Simulation summary

Crystal; Symmetry; Case; Method; Remark; Weakest principal silicon-29 hyperfine coupling [MHz]; Intermediate-magnitude principal value of the ²⁹Si hyperfine tensor [MHz]; ²⁹Si principal hyperfine coupling constant of largest magnitude [MHz]
Si; -; Zn–vacancy pair (Zn_{Si}–Va_{Si}), charge -2, spin 1, about C3v symmetry, nucleus: Si with 3 Si at 2.33 to 2.36 Å and 1 Zn at 2.38 Å, 4.33 Å from the atom with the most spin, mean of 3 alike; DFT-HSE06; the isotropic part lacks core polarization; -8.98; -9.00; -14.9
β-Si₃N₄; P6₃/m; As-on-N substitution (As_{N}), charge -3, spin 1/2, on the N site with 3 Si at a mean 1.74 Å, about C1 symmetry, nucleus: Si with 4 N at 1.71 to 1.75 Å, 5.29 Å from the atom with the most spin; DFT-HSE06; "this charge is never the stable one; the isotropic part lacks core polarization"; -14.3; -14.4; -16.2
4H-SiC; P63mc; Cl on C's site, 4H polytype, charge +2, spin 1/2, on the hexagonal site of C, about Cs symmetry, nucleus: Si with 4 C at 1.87 to 1.90 Å, 3.15 Å from the atom with the most spin, mean of 2 alike; DFT-HSE06; the isotropic part lacks core polarization; -19.0; -19.2; -23.3